First-principles data

We ran PET-OMat-S+D3(BJ) (machine-learned potential) on Xe (No. 225) (started as R-3m) and found that its volume per atom is 62.9 A^3/atom.